| Formula | Case | Functional | Remark | Result |
|---|---|---|---|---|
| amorphous HfO2 with 6.7 OH/nm² | reaction O-H* + GaCl3 → O-GaCl2* + HCl at a full inhibitor layer of aniline (bound by aniline + OH* → C6H6N* + H2O; 4.2 per nm²), 1.19 nm² supercell, gas pressure 10 Pa | transition-state theory on rev-vdW-DF2//r²SCAN+rVV10 | not checked against measurements; one patch of a glass that a learned potential made; with estimated vibrations | log10 of the net rate per site in s⁻¹ at 150 °C, for this reaction in the absence of competing ones -9.9; log10 of the net rate per site in s⁻¹ at 250 °C, for this reaction in the absence of competing ones -8.2; log10 of the net rate per site in s⁻¹ at 350 °C, for this reaction in the absence of competing ones -7.0 |
| clean (110) facet of W | reaction HfI4 → HfI3* + I* at a full inhibitor layer of butanethiol (bound by BuSH → C4H9S* + ½ H2; 6.1 per nm²), 1.48 nm² supercell, gas pressure 10 Pa | transition-state theory on rev-vdW-DF2//r²SCAN+rVV10 | not checked against measurements; from a constrained structure, not a true saddle; the final products' energy is unknown; the inhibitors move aside, over an unknown barrier; with estimated vibrations | log10 of the net rate per site in s⁻¹ at 150 °C, for this reaction in the absence of competing ones -51.1; log10 of the net rate per site in s⁻¹ at 250 °C, for this reaction in the absence of competing ones -41.7; log10 of the net rate per site in s⁻¹ at 350 °C, for this reaction in the absence of competing ones -35.3 |
| bare Ru(0001) | reaction RuO4 → RuO3* + O* at a full inhibitor layer of octylphosphonic acid (bound by OctPO3H2 → PC8H18O3* + ½ H2; 5.7 per nm²), less one molecule per cell,, 1.57 nm² cell, gas at 10 Pa | transition-state theory on r²SCAN+rVV10 | not checked against measurements; a structure isn't fully relaxed; from a constrained structure, not a true saddle; other bonds change too; the adsorbed precursor is ionized, so this holds only at about one per cell; the reference layer relaxed to a lower form; the top may be a constrained point on the way into the layer; with estimated vibrations | log10 of the net rate per site in s⁻¹ at 150 °C, for this reaction in the absence of competing ones 4.3; log10 of the net rate per site in s⁻¹ at 250 °C, for this reaction in the absence of competing ones 4.3; log10 of the net rate per site in s⁻¹ at 350 °C, for this reaction in the absence of competing ones 4.2 |
| clean (100) surface of TiN | reaction Mo(CO)6 → Mo(CO)5* + CO* at a full inhibitor layer of acetylacetone (enol) (bound by Hacac → C5H7O2* + ½ H2; 3.4 per nm²), less one molecule per cell,, 1.78 nm² supercell, gas pressure 10 Pa | transition-state theory on optB88-vdW//r²SCAN+rVV10 | not checked against measurements; the product can fall back, so it assumes a further step that takes 1 s; the top may be a constrained point on the way into the layer; with estimated vibrations | log10 of the net rate per site in s⁻¹ at 150 °C, for this reaction in the absence of competing ones -13.4; log10 of the net rate per site in s⁻¹ at 250 °C, for this reaction in the absence of competing ones -13.9; log10 of the net rate per site in s⁻¹ at 350 °C, for this reaction in the absence of competing ones -14.2 |
| clean (111) facet of Cu | reaction [C4H9S]* + TiBr4 → Br* + [C4H9S]TiBr3 at a full inhibitor layer of butanethiol (bound by BuSH → C4H9S* + ½ H2; 6.1 per nm²), less one molecule per cell,, 1.48 nm² supercell, gas pressure 10 Pa | transition-state theory on optB88-vdW//r²SCAN+rVV10 | not checked against measurements; from a constrained structure, not a true saddle; the top may be a constrained point on the way into the layer; with estimated vibrations | log10 of the net rate per site in s⁻¹ at 250 °C, for this reaction in the absence of competing ones -5.3; log10 of the net rate per site in s⁻¹ at 400 °C, for this reaction in the absence of competing ones -4.1; log10 of the net rate per site in s⁻¹ at 550 °C, for this reaction in the absence of competing ones -3.4 |
| amorphous SiO2 surface with 4.1 F atoms per nm² | reaction F* + Hf(MeCp)2Me(OMe) → OMe* + Hf(MeCp)2MeF (Hf(MeCp)2Me(OMe) = methoxo(methyl)bis(methylcyclopentadienyl)hafnium), 1.45 nm² supercell, gas pressure 10 Pa | transition-state theory on ωB97M-V//r²SCAN+rVV10 | r2SCAN+rVV10 missed its lab check on sticking probabilities; a higher saddle may lie on the way; an unconfirmed saddle; from a constrained structure, not a true saddle; one patch of a glass that a learned potential made; the adsorbed molecule has a nearly broken bond; the slab has a lower form | log10 of the net rate per site in s⁻¹ at 150 °C, for this reaction in the absence of competing ones -1.5; log10 of the net rate per site in s⁻¹ at 250 °C, for this reaction in the absence of competing ones -2.1; log10 of the net rate per site in s⁻¹ at 350 °C, for this reaction in the absence of competing ones -2.5; log10 of the net rate per site in s⁻¹ at 450 °C, for this reaction in the absence of competing ones -2.8 |
| disordered RuO2 layer on Ru(0001), with 3.8 OH per nm² (a model of ruthenium's native oxide) | reaction Hf(MeCp)2Me2 → Hf(MeCp)2Me* + Me* (Hf(MeCp)2Me2 = dimethylbis(methylcyclopentadienyl)hafnium), 1.57 nm² cell, gas at 10 Pa | transition-state theory on optB88-vdW//r²SCAN+rVV10 | r2SCAN+rVV10 missed its lab check on sticking probabilities; its electronic state is in doubt; no saddle was found; one patch of a glass that a learned potential made; the product can fall back, so it assumes a further step that takes 1 s | log10 of the net rate per site in s⁻¹ at 150 °C, for this reaction in the absence of competing ones 4.1; log10 of the net rate per site in s⁻¹ at 250 °C, for this reaction in the absence of competing ones 4.1; log10 of the net rate per site in s⁻¹ at 350 °C, for this reaction in the absence of competing ones 4.0; log10 of the net rate per site in s⁻¹ at 450 °C, for this reaction in the absence of competing ones 2.1 |
| Mo(110) with a (2×1) overlayer of 0.5 ML O in threefold hollow sites | reaction [C6H6N]* + Hf(NMe2)4 → NMe2* + [C6H6N]Hf(NMe2)3 (Hf(NMe2)4 = tetrakis(dimethylamido)hafnium) at a full inhibitor layer of aniline (bound by aniline → C6H6N* + ½ H2; 3.9 per nm²), 1.82 nm² supercell, gas pressure 10 Pa | transition-state theory on rev-vdW-DF2//r²SCAN+rVV10 | not checked against measurements; from a constrained structure, not a true saddle; the final products' energy is unknown; with estimated vibrations | log10 of the net rate per site in s⁻¹ at 150 °C, for this reaction in the absence of competing ones -46.9; log10 of the net rate per site in s⁻¹ at 250 °C, for this reaction in the absence of competing ones -39.4; log10 of the net rate per site in s⁻¹ at 350 °C, for this reaction in the absence of competing ones -34.2 |
| native cobalt oxide, modelled as wurtzite CoO(0001) with 5.7 bridging OH/nm² | reaction O-H* + Ru(PhEt)(Et-chd) → O-Ru(PhEt)(Et-chd·H)* (Ru(PhEt)(Et-chd) = (1-ethyl-1,4-cyclohexadiene)(ethylbenzene)ruthenium), 1.40 nm² supercell, gas pressure 10 Pa | transition-state theory on HSE06-D3(BJ)//r²SCAN+rVV10 | r2SCAN+rVV10 missed its lab check on sticking probabilities; a lower path may exist; crowded by its periodic images; the product can fall back, so it assumes a further step that takes 1 s; with estimated vibrations | log10 of the net rate per site in s⁻¹ at 150 °C, for this reaction in the absence of competing ones -12.5; log10 of the net rate per site in s⁻¹ at 250 °C, for this reaction in the absence of competing ones -12.7; log10 of the net rate per site in s⁻¹ at 350 °C, for this reaction in the absence of competing ones -12.9; log10 of the net rate per site in s⁻¹ at 450 °C, for this reaction in the absence of competing ones -13.0 |